Calculated properties

| formula | system | theory | remark | result |
|---|---|---|---|---|
| reaction Rh(C2H4)2(Cp)* + O* → Rh(C2H4)2* + cyclo[CH(O)CHCHCHCH]* on Rh(111) precovered with 5.1 O per nm² | supercell area of 1.57 nm² | harmonic transition-state theory on RPBE//rev-vdW-DF2 | only an estimate, as no saddle converged; may be too fast, as any rise to the separated fragments isn't counted | log10(kf/s⁻¹) at 200 °C, per site at unit coverages -3.0; log10(kf/s⁻¹) at 300 °C, per site at unit coverages -0.2; log10(kf/s⁻¹) at 400 °C, per site at unit coverages 1.8 |
| reaction Ni(Me-amd)* → Ni(CH3NC(CH3)NCH2)* + H* on Al-terminated Ni2Al3(10-11) | Me-amd: N,N'-dimethylacetamidinate | harmonic transition-state theory on rev-vdW-DF2 | this method missed its lab check on barriers; the barrier may be too low, as DFT didn't follow the whole path | log10 k_fwd (s⁻¹) at 200 °C 7.1; log10 k_fwd (s⁻¹) at 300 °C 8.1; log10 k_fwd (s⁻¹) at 400 °C 8.8; log10 of the reverse rate coefficient in s⁻¹ per surface site at 300 °C, for unit coverages of the reacting species 5.1 |
| surface reaction Al(N(CH3)2)3* -> Al(N(CH3)2)2* + N(CH3)2* on Al3Sc(111) terminated by both Al and Sc, precovered with 6.9 Cl per nm² | supercell area of 2.03 nm² | harmonic transition-state theory on rev-vdW-DF2 | this method missed its lab check on clean surfaces' barriers; the layer rearranges into a higher form than its reference, and a lower one may exist; may be too fast, as any rise to the separated fragments isn't counted | log10 k_fwd (s⁻¹) at 200 °C 7.0; log10 k_fwd (s⁻¹) at 300 °C 8.0; log10 k_fwd (s⁻¹) at 400 °C 8.6 |
| cleavage of HCOOH* into CHOH* and O* on the (0001) face of ruthenium predosed with 1.9 chd per square nanometre | 1.59 nm² cell, chd: 1,3-cyclohexadiene | harmonic transition-state theory on optB88-vdW//rev-vdW-DF2 | the same calculation in rev-vdW-DF2 missed its lab check on clean surfaces' barriers | log10 k_fwd (s⁻¹) at 200 °C 4.5; log10 k_fwd (s⁻¹) at 300 °C 5.9; log10 k_fwd (s⁻¹) at 400 °C 6.9 |
| Si2H6(ads) → SiH3SiH2(ads) + H(ads) on CoSi2(111) (Si termination, Cl precoverage 9.9 nm⁻²) | supercell area of 1.12 nm² | harmonic transition-state theory on r2SCAN+rVV10//rev-vdW-DF2 | the same calculation in rev-vdW-DF2 missed its lab check on clean surfaces' barriers; the surface itself rearranges; the layer has a lower arrangement that the search missed; the layer rearranges into a higher form than its reference, and a lower one may exist; may include a further rebuilding of the surface; a lower path may have been missed | log10 k_fwd (s⁻¹) at 200 °C -10.6; log10 k_fwd (s⁻¹) at 300 °C -6.8; log10 k_fwd (s⁻¹) at 400 °C -4.2 |
| Al(N(CH3)2)3I* → Al(N(CH3)2)2I* + N(CH3)2* on the Al-terminated D0₂₃ ZrAl3(110) surface | - | harmonic transition-state theory on rev-vdW-DF2 | this method missed its lab check on barriers | log10 k_fwd (s⁻¹) at 200 °C 8.7; log10 k_fwd (s⁻¹) at 300 °C 9.2; log10 k_fwd (s⁻¹) at 400 °C 9.6; log10 of the reverse rate coefficient in s⁻¹ per surface site at 300 °C, for unit coverages of the reacting species -1.9 |
| reaction SiH3N(CH3)2* → SiH2N(CH3)2* + H* on Si-terminated IrSi(011) (axes b < a < c) precovered with 3.8 PF3 per nm² | supercell area of 1.57 nm² | harmonic transition-state theory on RPBE//rev-vdW-DF2 | the layer rearranges into a higher form than its reference, and a lower one may exist; may be too fast, as any rise to the separated fragments isn't counted; the reactant is unbound in this method, so this means little | log10 k_fwd (s⁻¹) at 200 °C 8.1; log10 k_fwd (s⁻¹) at 300 °C 8.8; log10 k_fwd (s⁻¹) at 400 °C 9.4 |
| reaction Ir(MeCp)(cod)* → Ir(cyclo[C(CH2)CHCHCHCH])(cod)* + H* on Ir(211) precovered with 5.5 H per nm² | 1.82 nm² cell, cod: 1,5-cyclooctadiene | harmonic transition-state theory on optB88-vdW//rev-vdW-DF2 | the same calculation in rev-vdW-DF2 missed its lab check on clean surfaces' barriers; an adsorbate's ring lies on the surface, and has nearly left its metal; the barrier may be far too high, as the path may not begin at the reactant's lowest pose; may be too fast, as any rise to the separated fragments isn't counted | log10 k_fwd (s⁻¹) at 200 °C 3.4; log10 k_fwd (s⁻¹) at 300 °C 4.9; log10 k_fwd (s⁻¹) at 400 °C 6.0 |
| the reaction Mo(C6H6)2* → Mo(C6H6)* + C6H6* on Mo(321) precovered with 10.8 O per nm² | 1.67 nm² cell | harmonic transition-state theory on optB88-vdW//rev-vdW-DF2 | the same calculation in rev-vdW-DF2 missed its lab check on clean surfaces' barriers; includes a transfer of charge that depends on the cell, and is probably overstated; an adsorbed state may be short-lived; it may split as it lands; the barrier may be far too high, as the top wasn't joined to the reactant; no saddle, as the path falls straight to the products; may be too fast, as any rise to the separated fragments isn't counted | log10 k_fwd (s⁻¹) at 200 °C -11.7; log10 k_fwd (s⁻¹) at 300 °C -7.4; log10 k_fwd (s⁻¹) at 400 °C -4.4 |
| COH(ads) → CO(ads) + H(ads) on C54-TiSi2(131) (Si/Ti termination, a < b < c) | - | harmonic transition-state theory on optB88-vdW//rev-vdW-DF2 | the same calculation in rev-vdW-DF2 missed its lab check on barriers | log10 k_fwd (s⁻¹) at 200 °C 7.2; log10 k_fwd (s⁻¹) at 300 °C 8.2; log10 k_fwd (s⁻¹) at 400 °C 8.9; log10 of the reverse rate coefficient in s⁻¹ per surface site at 300 °C, for unit coverages of the reacting species -0.8 |
| the reaction Co(CO)2* → Co(CO)* + CO* on Al/Co-terminated CoAl(110) precovered with 13.2 Al per nm² | 0.91 nm² cell | harmonic transition-state theory on optB88-vdW//rev-vdW-DF2 | the same calculation in rev-vdW-DF2 missed its lab check on clean surfaces' barriers | log10 k_fwd (s⁻¹) at 200 °C 6.2; log10 k_fwd (s⁻¹) at 300 °C 7.4; log10 k_fwd (s⁻¹) at 400 °C 8.2; log10 of the reverse rate coefficient in s⁻¹ per surface site at 300 °C, for unit coverages of the reacting species 3.5 |
| reaction cyclo[C(CH3)(NCH3)N(CH3)Si]* → SiC(CH3)(NCH3)2* on Ni/Si-terminated NiSi(010) (axes b < a < c) | - | harmonic transition-state theory on RPBE//rev-vdW-DF2 | a bond is so stretched that an adsorbate may be little more than its pieces; the barrier may be far too high, as the path may not begin at the reactant's lowest pose | log10 k_fwd (s⁻¹) at 200 °C 5.1; log10 k_fwd (s⁻¹) at 300 °C 6.4; log10 k_fwd (s⁻¹) at 400 °C 7.4 |
| the reaction SiH3CH3* → SiH2CH3* + H* on Si-terminated tetragonal MoSi2(112) precovered with 12.1 O per nm² | 1.24 nm² cell | harmonic transition-state theory on optB88-vdW//rev-vdW-DF2 | the same calculation in rev-vdW-DF2 missed its lab check on clean surfaces' barriers; the surface itself rearranges; the layer has a lower arrangement that the search missed; may include a further rebuilding of the surface | log10 k_fwd (s⁻¹) at 200 °C -1.5; log10 k_fwd (s⁻¹) at 300 °C 1.0; log10 k_fwd (s⁻¹) at 400 °C 2.7; log10 of the reverse rate coefficient in s⁻¹ per surface site at 300 °C, for unit coverages of the reacting species 2.5 |
| reaction Al(C2H5)3* → Al(C2H5)2* + C2H5* on Al-terminated γ-TiAl(110) precovered with 8.8 CH3 per nm² | supercell area of 1.37 nm² | harmonic transition-state theory on optB88-vdW//rev-vdW-DF2 | the same calculation in rev-vdW-DF2 missed its lab check on clean surfaces' barriers; the surface itself rearranges; the layer has a lower arrangement that the search missed; the search may have missed a lower arrangement of the layer; may include a further rebuilding of the surface; the layer is metastable; may be too fast, as any rise to the separated fragments isn't counted | log10 k_fwd (s⁻¹) at 200 °C -7.7; log10 k_fwd (s⁻¹) at 300 °C -4.5; log10 k_fwd (s⁻¹) at 400 °C -2.3 |
| the reaction BHF2* → BF2* + H* on Pt(111) | - | harmonic transition-state theory on optB88-vdW//rev-vdW-DF2 | the same calculation in rev-vdW-DF2 missed its lab check on barriers; no saddle was found on the path | log10 k_fwd (s⁻¹) at 200 °C 13.0; log10 k_fwd (s⁻¹) at 300 °C 13.1; log10 k_fwd (s⁻¹) at 400 °C 13.1; log10 of the reverse rate coefficient in s⁻¹ per surface site at 300 °C, for unit coverages of the reacting species 3.9; log10 of the reactive uptake coefficient per gas-surface collision at T = 300 °C -0.5 |
| bond scission in Ta(NH2)I4* to give TaI4* and NH2* on the N-terminated ε-TaN(10-11) slab | - | harmonic transition-state theory on rev-vdW-DF2 | this method missed its lab check on barriers; the barrier may be far too high, as the path may not begin at the reactant's lowest pose; only an estimate, as no saddle converged | log10 k_fwd (s⁻¹) at 200 °C 2.4; log10 k_fwd (s⁻¹) at 300 °C 4.3; log10 k_fwd (s⁻¹) at 400 °C 5.6; log10 of the reverse rate coefficient in s⁻¹ per surface site at 300 °C, for unit coverages of the reacting species -0.4 |